Simulation summary

When CuO12P2Rb2V2 (No. 14) is calculated with r2SCAN+U, the other spins edge below the valence band top is 0.03 eV and the other spins edge above the conduction band bottom is 0.85 eV. When Cs2U2SnTe6 (C2/m) is calculated with r2SCAN+rVV10, the other spins edge below the valence band top is 0.34 eV and the other spins edge above the conduction band bottom is 1.43 eV. We ran r2SCAN+U on CoAm2(SO4)2(TeO3)2 (P-1) and found that its other spins edge below the valence band top is 1.04 eV and its other spins edge above the conduction band bottom is 2.38 eV. When Gd2Mo3O12 (No. 15) is calculated with DFT (r2SCAN), the other spins edge below the valence band top is 0.02 eV and the other spins edge above the conduction band bottom is 0.05 eV. When TlCrGe2Cl8 (P-3) is calculated with r2SCAN+U+rVV10, the other spins edge below the valence band top is 0.17 eV and the other spins edge above the conduction band bottom is 0.87 eV. When CrF5Mg (No. 14) is calculated with r2SCAN+U, the other spins edge below the valence band top is 2.00 eV and the other spins edge above the conduction band bottom is 1.28 eV. When N7Si4SrYb (No. 186) is calculated with DFT (r2SCAN), the other spins edge below the valence band top is 0.03 eV and the other spins edge above the conduction band bottom is 3.07 eV. We ran DFT (r2SCAN) on Al3Ca2O13Si3 (No. 11) and found that its other spins edge below the valence band top is 0.11 eV and its other spins edge above the conduction band bottom is 5.22 eV.